## PdNi<sub>3</sub>Ca<sub>2</sub>Ge<sub>4</sub> (P-4m2)
r2SCAN results
average QTAIM atomic volume of Ca: 13.1 Å^3
average QTAIM atomic volume of Ni: 15.4 Å^3
average QTAIM atomic volume of Pd: 19.8 Å^3
average QTAIM atomic volume of Ge: 18.6 Å^3

## Pu<sub>3</sub>Cs<sub>3</sub>SbS<sub>8</sub> (R-3m)
r2SCAN+rVV10 results
average QTAIM atomic volume of Cs: 37.2 Å^3
average QTAIM atomic volume of Pu: 20.2 Å^3
average QTAIM atomic volume of Sb: 20.3 Å^3
average QTAIM atomic volume of S: 32.1 Å^3

## Sn<sub>2</sub>CuAgS<sub>4</sub> (Fmm2)
r2SCAN results
average QTAIM atomic volume of Ag: 22.0 Å^3
average QTAIM atomic volume of Cu: 14.3 Å^3
average QTAIM atomic volume of Sn: 21.2 Å^3
average QTAIM atomic volume of S: 25.9 Å^3

## Sr<sub>3</sub>B<sub>2</sub>S<sub>6</sub> (C2/m)
r2SCAN results
average QTAIM atomic volume of Sr: 19.8 Å^3
average QTAIM atomic volume of B: 4.2 Å^3
average QTAIM atomic volume of S: 32.3 Å^3

## C17H19MnO2 (P-1)
r2SCAN+rVV10 results
average QTAIM atomic volume of Mn: 9.4 Å^3
average QTAIM atomic volume of H: 6.6 Å^3
average QTAIM atomic volume of C: 9.1 Å^3
average QTAIM atomic volume of O: 19.7 Å^3

## GaNbLa (P4/nmm)
r2SCAN results
average QTAIM atomic volume of La: 27.4 Å^3
average QTAIM atomic volume of Nb: 19.7 Å^3
average QTAIM atomic volume of Ga: 27.2 Å^3

## PtBaS<sub>3</sub> (P6<sub>3</sub>/mmc)
r2SCAN results
average QTAIM atomic volume of Ba: 27.6 Å^3
average QTAIM atomic volume of Pt: 15.5 Å^3
average QTAIM atomic volume of S: 25.3 Å^3

## RuFeLaGe<sub>2</sub> (I-4m2)
r2SCAN results
average QTAIM atomic volume of La: 21.3 Å^3
average QTAIM atomic volume of Fe: 13.4 Å^3
average QTAIM atomic volume of Ru: 19.5 Å^3
average QTAIM atomic volume of Ge: 19.0 Å^3

## Zn<sub>6</sub>RuY<sub>2</sub> (P-3m1)
r2SCAN results
average QTAIM atomic volume of Y: 15.7 Å^3
average QTAIM atomic volume of Ru: 22.8 Å^3
average QTAIM atomic volume of Zn: 17.1 Å^3

## Zr10Bi7 (P-31m)
r2SCAN results
average QTAIM atomic volume of Zr: 18.4 Å^3
average QTAIM atomic volume of Bi: 31.5 Å^3

## CdLiNaTe<sub>2</sub> (P3m1)
r2SCAN+rVV10 results
average QTAIM atomic volume of Na: 10.3 Å^3
average QTAIM atomic volume of Li: 4.1 Å^3
average QTAIM atomic volume of Cd: 24.1 Å^3
average QTAIM atomic volume of Te: 50.9 Å^3

## NiCo<sub>8</sub>Hf<sub>3</sub> (R3m)
r2SCAN results
average QTAIM atomic volume of Hf: 13.2 Å^3
average QTAIM atomic volume of Co: 12.9 Å^3
average QTAIM atomic volume of Ni: 13.7 Å^3